We ran r2SCAN+rVV10//rev-vdW-DF2 on the reaction C2H5* → CH3* + CH2* on Ru(10-11) (remark: the same calculation in rev-vdW-DF2 missed its lab check) and found that its activation barrier from the adsorbed reactant is 0.98 eV.

When CH₂CCCCH* dissociation to CHCCCCH* + H* at the (110) surface of molybdenum is calculated with r2SCAN+rVV10//rev-vdW-DF2 (remark: the same calculation in rev-vdW-DF2 missed its lab check), the activation barrier from the adsorbed reactant is 0.45 eV.

When the surface reaction Ni(CO)₂(a) → Ni(CO)(a) + CO(a) on NiSi(010) terminated by both Ni and Si atoms (cell with b < a < c) is calculated with rev-vdW-DF2 (remark: this method missed its lab check), the activation barrier from the adsorbed reactant is 0.04 eV.

When CH₃CH₂CH₃* dissociation to CH₃CH₂CH₂* + H* at the (211) surface of iridium is calculated with rev-vdW-DF2 (remark: this method missed its lab check), the activation barrier from the adsorbed reactant is 0.29 eV and the energy of the transition state relative to the gas-phase reactant is -0.23 eV.